Simulation summary

Calculations on a neutral hafnium-on-manganese antisite (HfMn) in MgMnHfSe$_{4}$ [No. 74] (28-site supercell) with GGA-PBEsol yield a mean radial shift ⟨Δr⟩ of the defect's first neighbours (negative if inward) of 0.024 Å and a greatest distance moved by any host atom of 0.114 Å.

Calculations on Sn$_{2}$GeSi$_{4}$C$_{3}$ [No. 8] with LDA (remark: doubtful: it includes the strain energy of another functional's geometry) yield an enthalpy of formation of 0.34 eV/atom.

Calculations on BiScTe3 [R3m] with rev-vdW-DF2 yield a theoretical direct gap E$_{g}$,dir of 0.473 eV.

With vdW-DF2, we obtain for the Y$_{2}$Fe$_{3}$Al (10-10) surface [No. 194] (film thickness 8.9 Å) (remark: doubtful: it includes the strain energy of another functional's geometry) a γ$_{surf}$ of 1.16 J/m².

Calculations on Ca3Zn3Cd [Imm2] with optB88-vdW yield an enthalpy of formation of -0.31 eV/atom.

With vdW-DF2, we obtain for the (010) surface of Sr2Bi2O2Te3 [C2/m] (6.4 Å film) an E$_{vac}$ − E$_{F}$ of 4.31 eV.

Calculations on LiSbS [P21/m] with GGA-PBEsol yield a theoretical highest occupied to lowest unoccupied eigenvalue gap of 0.000 eV.

With vdW-DF-C09, we obtain for the BaPtZn$_{3}$ (010) surface [No. 36] (film thickness 6.0 Å) an E$_{vac}$ − E$_{F}$ of 1.50 eV.

Calculations on a neutral selenium monovacancy (VSe) (site 1 of 2) in Zn$_{4}$Se$_{3}$Te [No. 25] (32-atom host supercell, chemical potentials taken from the elemental phases) with HSE06+D3(BJ) (remark: doubtful: it includes the strain energy of another functional's geometry) yield a defect formation enthalpy ΔH$_{f}$ of 3.10 eV.

With r²SCAN, we obtain for Ta4VC4 [I4/m] a density of states within about 0.4 eV of the Fermi energy of 0.370 states/eV per atom.

With HISS, we obtain for a sheet of InBi2Te4 [R-3m] (1 layer) a density of states within about 0.2 eV of the Fermi energy of 0.410 states/eV per atom.

With HSE, we obtain for Cu substituting for In (6-fold site) in Pt2In3 [P-3m1] (1 in 18) (remark: doubtful) a substitution energy E$_{sub}$ of 0.80 eV.

Calculations on the WMo$_{2}$AlN$_{4}$ (11-20) surface [No. 156] (film thickness 7.4 Å) with GGA-PBEsol yield an E$_{vac}$ − E$_{F}$ of 3.99 eV.

With r²SCAN, we obtain for AsNO [No. 9] an a-axis lattice constant of 7.246 Å, a cell length b of 7.069 Å, a lattice parameter c of 4.888 Å, a ρ$_{calc}$ of 3.882 g cm⁻³, a mean nearest-neighbour (NN) spacing of 1.742 Å and an average bond length from As to its 4 closest atoms of 1.751 Å.

Calculations on Mg$_{4}$Se$_{3}$S [No. 160] with PET-MAD-S 1.6 (machine-learned potential) yield a cell volume per atom of 32.0 Å³ per atom.

Calculations on calcium-site sodium (NaCa) (11-fold site) in Ca$_{3}$SiO [No. 74] (1 of 18 replaced) with vdW-DF3-opt1 yield a substitution energy E$_{sub}$ of 1.26 eV.

With vdW-DF3-opt1, we obtain for a neutral interstitial hydrogen atom (H$_{i}$) in Ba$_{2}$Ca$_{4}$Bi$_{3}$F$_{2}$ [No. 139] (33-site supercell) a density of states within about 0.4 eV of the Fermi energy of 0.470 states/eV per atom.

Calculations on the Co$_{2}$CuAl$_{2}$ (110) surface [No. 139] (film thickness 6.0 Å) with r²SCAN yield a density of states within about 0.2 eV of the Fermi energy of 0.540 states/eV per atom, a spin polarization near the Fermi level of -55.33 % and a maximum site-projected spin moment of 1.612 μ_B.

With r²SCAN, we obtain for zirconium-site niobium (NbZr) (8-fold site) in D88 Zr$_{5}$Si$_{3}$ (1 of 20 replaced) a density of states within about 0.4 eV of the Fermi energy of 0.483 states/eV per atom.

With GGA-PBEsol, we obtain for carbon-site nitrogen (NC) (site 1 of 2) in Hf$_{4}$AlC$_{3}$ [No. 194] (dopant: N, 4.17%) a density of states within about 0.4 eV of the Fermi energy of 0.229 states/eV per atom.

With HSE06+D3(BJ), we obtain for selenium-site iodine (ISe) in germanium(IV) selenide [No. 12] (1 of 24 replaced) a theoretical largest energy gap near the Fermi level of 1.074 eV, a theoretical highest occupied to lowest unoccupied eigenvalue gap of 0.090 eV, a net spin magnetic moment per cell of 1 μ_B and a maximum site-projected spin moment of 0.106 μ_B. Experiment gives undoped GeSe2 (amorphous) an optical gap of 2.2 eV (optical absorption).

With r²SCAN, we obtain for La$_{12}$AgAu$_{2}$Zn$_{6}$Al$_{3}$ [No. 5] a cell volume per atom of 27.0 Å³ per atom.

Calculations on the (001) surface of monoclinic wolframite-type CuWO4 [P2/c] (5.0 Å film) with HSE (remark: not the ground state) yield an E$_{vac}$ − E$_{CBM}$ of 5.47 eV.

With r²SCAN, we obtain for the Co$_{3}$Pt$_{3}$Ni (11-20) surface [No. 160] (film thickness 4.0 Å) a density of states within about 0.2 eV of the Fermi energy of 0.798 states/eV per atom, a spin polarization near the Fermi level of -60.96 % and a maximum site-projected spin moment of 2.220 μ_B.

Calculations on a sheet of Mg$_{2}$CoBr$_{6}$ [No. 162] (thickness of 2 layers) with HSE yield an E$_{vac}$ − E$_{CBM}$ of 4.05 eV.

With r²SCAN, we obtain for Ca6SeTeS4 [C2] a ρ$_{calc}$ of 3.154 g cm⁻³, a mean nearest-neighbour (NN) spacing of 2.851 Å, an a-axis lattice constant of 7.192 Å, a cell length b of 12.45 Å, a lattice parameter c of 7.172 Å and a lattice parameter β (conventional cell) of 109.4 deg.

With r²SCAN, we obtain for the CoPt$_{5}$ (101) surface [No. 123] (film thickness 10.6 Å) a theoretical band gap of 0.00 eV.

With GGA-PBEsol, we obtain for a neutral chromium monovacancy (VCr) in BaZnCr$_{2}$O$_{8}$ [No. 148] (36-site supercell) a net spin magnetic moment per cell of 6 μ_B and a maximum site-projected spin moment of 1.376 μ_B.

With HSE, we obtain for Cs2TaF2Br4 [C2/m] a theoretical band gap of 0.00 eV.

With rMS-RPBEl, we obtain for a neutral Pt-on-Ir antisite in Ir2Co2PtAl5 [C2/m] (30-atom cell) a density of states within about 0.4 eV of the Fermi energy of 0.353 states/eV per atom.

Calculations on MgZn$_{2}$S$_{2}$Se [No. 44] with HSE yield an a-axis lattice constant of 3.943 Å, a cell length b of 3.961 Å, a lattice parameter c of 16.84 Å, a ρ$_{calc}$ of 3.764 g cm⁻³, a mean nearest-neighbour (NN) spacing of 2.397 Å and a minimum distance between any two atoms of 2.370 Å.

With SCAN, we obtain for tin-site aluminum (AlSn) in SnSi$_{9}$ [No. 82] (1 of 4 replaced) a theoretical largest energy gap near the Fermi level of 0.822 eV and a theoretical highest occupied to lowest unoccupied eigenvalue gap of 0.000 eV.